[r2SCAN meta-GGA] Sr4PtAu3 (Pmm2): average net Bader charge per Sr atom = 1.36 e, average net Bader charge per Pt atom = -1.55 e, average net Bader charge per Au atom = -1.30 e
[r2SCAN meta-GGA] NiIr2Zn (Cm, no. 8): average net Bader charge per Ni atom = 0.17 e, average net Bader charge per Ir atom = -0.36 e, average net Bader charge per Zn atom = 0.55 e